Calculated properties

| formula | symmetry | system | theory | remark | result |
|---|---|---|---|---|---|
| gaseous SiH2(tBu) | - | name: (tert-butyl)dihydridosilicon | binary-encounter-Bethe (BEB) theory on Hartree-Fock orbitals with an ωB97M-V threshold | not checked against measurements | total electron ionization (EI) cross-section maximum 14.8 Å²; electron ionization (EI) cross-section peak energy 70 eV |
| adsorbed Ru(C2H5)Cl(CO)3 + adsorbed H → adsorbed RuCl(CO)3 + adsorbed C2H6 on Al-terminated RuAl(100) | - | - | RPBE//rev-vdW-DF2 | a much lower path may exist | transition-state energy relative to the separately adsorbed reactants 1.69 eV |
| (10-10) face of AlN with all outermost Al singly NH2-terminated and all outermost N singly H-terminated | - | reaction N-AlMe2* + NH2 → N-AlMe(CH2)* + NH3 (hydrogen abstraction by a radical; following N-H* + AlMe3 → N-AlMe2* + CH4; the grafted Al is bonded to one N and one NH2 of the surface), lateral cell size 0.93 nm² | r2SCAN+rVV10 | no other adsorption site was searched | ZPE(adsorbed pre-reaction complex) − ZPE(separated reactants) 0.03 eV |
| 4H-SiC | - | Ge(Si) defect, 4H polytype, hexagonal Si site, neutral charge state, orientationally averaged | PBEsol (partly with r2SCAN force constants) + T-matrix and Boltzmann transport | the same calculation in r2SCAN missed its lab check | defect concentration for a 10% reduction in lattice thermal conductivity at 300 K 5e+18 cm^-3; defect concentration for a 50% reduction in lattice thermal conductivity at 300 K 1e+20 cm^-3 |
| bare W(110) | - | reaction HfCp2Cl2 → Hf(C5H5)2Cl* + Cl* (HfCp2Cl2 = dichlorobis(cyclopentadienyl)hafnium) at a full inhibitor layer of acetylacetone (enol) (bound by Hacac → C5H7O2* + ½ H2; 2.7 per nm²), 1.48 nm² cell | r2SCAN+rVV10 | not checked against measurements; other bonds change too; the inhibitors move aside, over an unknown barrier | apparent barrier (transition state vs. separated reactants) -0.02 eV; reaction barrier from the adsorbed state 0.52 eV |
| CO adsorbed on fluorinated rutile SnO2(110) with 4.7 terminal and 4.7 bridging F per nm² | - | molecularly adsorbed at 0.78 per nm² | HSE06-D3//r2SCAN+rVV10 | not checked against measurements; depends on the slab's thickness | energy of adsorption, negative when adsorption is favorable -0.23 eV |
| anatase TiO2 with 3 Sc for Ti and 1 interstitial Sc in 12 formula units | - | lowest arrangement found, stress-free, space group P1, the ideal anatase cell's axes a ≤ b, single domain at 0 K and fixed strain | r2SCAN+rVV10 with PBEsol's Born charges and ε∞ | this method missed its lab check; functionals disagree over twofold along one direction; the cell is polar, so this may be a frozen ferroelectric's response | smallest eigenvalue of the static dielectric tensor 19.2; middle eigenvalue of the static dielectric tensor 34.3; static dielectric constant ε_s (largest principal component) 76.3 |
| oxidation in water of the germanium–hydrogen bond of Ge(GeH3)3-H, a cluster representing germanium, by H2O2 | - | etchant conc. 1 M, single-step oxidation, 3 added explicit H₂O | ωB97M-V/SMD//B3LYP-D4 | this method missed its lab check; probably too high, as this functional overestimates saddles with a long O-O bond | free energy barrier from the separated reactants at 25 °C for forming Ge–O and H–O bonds and breaking Ge–H and O–O bonds with transfer of 4 H 152.2 kJ/mol |
| the gas-phase reaction RuCp(dmpd) + NH3 → Ru(dmpd)(NH2) + CpH | - | dmpd: 2,4-dimethylpentadienyl | transition-state theory on ωB97M(2)//PBE0-D3(BJ) | not checked against measurements; the saddle lies below the separated products; the barrier from the reactants' complex may be much higher | lg(k′/s⁻¹) at 200 °C and 100 Pa coreactant partial pressure, pseudo-first-order -20.7; lg(k′/s⁻¹) at 300 °C and 100 Pa coreactant partial pressure, pseudo-first-order -16.4; lg(k′/s⁻¹) at 400 °C and 100 Pa coreactant partial pressure, pseudo-first-order -13.7 |
| amorphous InGaZnO4 with 6.9 OH per nm² | - | surface Ga atom (bonded to H and 3 O; 0.9 Å below the adsorbate-free surface's top heavy atom) beside reacted trisilylamine (split into H8NSi3 (on O) and H (on Ga)), coverage 0.86 per nm² | PBEsol ΔSCF on r2SCAN+rVV10 geometries | its lab check passed, but had no case like this; one small patch, and a learned potential made the glass; the surface is metastable, as it has a lower form; its calibration, in a metal, may not carry over; other products may be lower | Ga 2p3/2 core ionization energy (relative to the vacuum level of the surface with no adsorbate, calibrated using one experimental peak) 1121.75 eV |
| cubic BAs | F-43m, cubic | V(B)–H(i), ground-state configuration in each charge state | r²SCAN | not checked against measurements | P_min (q = 0), lowest principal value of the elastic dipole tensor P_ij (P > 0 for expansion) 0.6 eV; middle principal value of the elastic dipole tensor P_ij at q = 0 (positive = expands the crystal) 0.6 eV; highest principal component of the elastic dipole tensor, P_max (charge state 0, positive for expansion of the host) 8.1 eV |
| the reaction SiF2I2* → SiFI2* + F* on Si-terminated MnP-type RhSi(011) (axes b < a < c) | - | - | RPBE//rev-vdW-DF2 | not checked against measurements | ΔE_rxn (species adsorbed separately) -1.24 eV |
| the gas-phase dissociation WCl2(NH2) → WCl2 + NH2 | - | - | CCSD(T)//ωB97X-D3(BJ) | not checked against measurements; a ground state's spin is unsure | bond dissociation energy at 0 K 4.24 eV |
| In2PtLi | Fm-3m, cubic | cell and coordinates from the r²SCAN meta-GGA | LAK + Boltzmann transport with a constant mean free path | the same calculation in r2SCAN missed its lab check | ordinary low-field Hall coefficient R_H at 295 K (negative for electrons) 2.49 ×10⁻¹⁰ m³/C |
| process ReBr5(g) + e⁻ → ReBr4(g) + Br⁺(g) + 2e⁻ | - | - | ωB97M-V//ωB97X-D3(BJ) | not checked against measurements; far from the other functionals | 0 K thermochemical threshold energy 13.53 eV |
| Al2O3 glass | - | reaction Al-O + CH3OH → Al-OCH3 + H-O of one molecule with one Al-O bond, for cleavage of one 1.73 Å bond selected for a low transition-state energy, where the attacked Al has 4 O neighbors and the departing O has 3 Al neighbors, with angles of 127° and 134° to the bond at that O | r2SCAN+rVV10 | not checked against measurements; a learned potential made the glass; other bonds change too; the search is unsure in glasses with a metal; includes a lasting rearrangement of the glass | reactant complex energy with respect to the isolated molecule and the empty glass 0.82 eV |
| bare Pd(111) | - | etch step CCl4(g) → CCl3 (on 2 Pd) + Cl (on 3 Pd), where the CCl3 is held only through its Cl, with no bond from its C to the surface (CCl4 breaking its C-Cl bond), 1.05 nm² cell | RPBE//r2SCAN+rVV10 | not checked against measurements; a barrierless path may exist; a far lower form of the product probably exists; its electronic state is in doubt | E_a,rev 0.11 eV |
| BN | F-43m | vacancy of B next to a vacancy of N, charge +2, spin 1, about C3v symmetry, nucleus: B with 4 N at 1.52 to 1.58 Å, 1.52 Å from the atom with the most spin, mean of 6 alike | HSE | - | Voronoi spin population of the atom -0.002 electrons; s contribution to the site's PAW-sphere spin magnetisation -0.003 electrons; p-orbital spin population in the atom's PAW sphere -0.007 electrons |
| cyclo[CH(O)CHCHCHCH](ads) + O(ads) → cyclo[CCH(O)CHCHCH](ads) + OH(ads) on Rh(211) | - | - | rev-vdW-DF2 | not checked against measurements | ΔE_rxn (species adsorbed separately) -0.10 eV |
| added oxygen atom in amorphous Ru72B28 | - | average over simulation cells, without tunneling correction | PBEsol + harmonic transition-state theory on rescaled r2SCAN geometries and vibrations | not checked against measurements; leaves out a cell with no converged saddle; for H in metallic glasses such barriers are mostly above the measured ones; a learned potential made the glass; may be off by several orders of magnitude | log₁₀ D (D in m²/s) at 25 °C -33.0; log₁₀ D (D in m²/s) at 100 °C -27.7; log₁₀ D (D in m²/s) at 400 °C -18.4 |
| reaction Ru(Me-amd)2(CO)2(g) + 2 AlH3(N(CH3)3)(g) → Ru(s) + 2 AlH2(Me-amd)(g) + 2 N(CH3)3(g) + 2 CO(g) + H2(g) | - | Me-amd: N,N'-dimethylacetamidinate | optB88-vdW//rev-vdW-DF2 | this method missed its lab check, putting depositions too far uphill | electronic energy of reaction 0.71 eV; reaction free energy at 200 °C with each gas at 1 bar -2.37 eV; reaction free energy at 300 °C with each gas at 1 bar -2.95 eV; reaction free energy at 400 °C with each gas at 1 bar -3.52 eV |
| zinc blende SiGe | F-43m, cubic | Cu(i) defect, an ordered alloy, charge 0, spin 1/2, about Td symmetry, nucleus: Si with 4 Ge at 2.40 Å, 9.9 Å from the atom with the most spin, mean of 12 alike | HSE | probably depends on the cell's size | Voronoi spin population of the atom 0.006 electrons; p-orbital spin population in the atom's PAW sphere 0.001 electrons |
| dissociative electron ionisation of isolated Cr(PF3) (products: Cr, PF3⁺, 2 e⁻) | - | - | PBE0-D3(BJ)//ωB97X-D3(BJ) | not checked against measurements | 0 K thermochemical threshold energy 11.29 eV |
| splitting of chemisorbed SiCl3F into adsorbed SiCl3 and a fluorine adatom on Si-terminated TaSi2(10-12) | - | - | RPBE//rev-vdW-DF2 | the saddle is mainly another motion than the bond's breaking | E_a,app (from the gas-phase reactant) 1.10 eV |